Simulation summary

Compound & Space group & Case & Method & Remark & Result \\
\hline
Si(110) slab with H atoms on the remaining surface sites & - & band of the bend of GeH bonded to Ge and two Si (2 modes per cell) at the reacting site after the step SiH2Cl2(g) → SiHCl2* + H* (at two bonded surface atoms (bare Ge and bare Ge)), supercell cross-section 1.3 nm² & rev-vdW-DF2 & the product may have lower forms & intensity-weighted average harmonic wavenumber 557 cm^-1 \\
quartz (O$_{2}$Si) & P3$_{2}$21, #154 & complex formed by C at the Si position and a Si monovacancy, charge 0, C1 symmetry, local vibrational mode: the highest of 5, in a phonon gap & r2SCAN meta-GGA & its lab check passed, but had no case like this; may depend on the cell's size and k-points & harmonic frequency ω 1017 cm^-1; vibrational frequency in the harmonic approximation with the defect's C labelled as ¹³C rather than ¹²C 1002 cm^-1; harmonic frequency with ¹⁸O substituted for ¹⁶O at a nearby O site 996 cm^-1 \\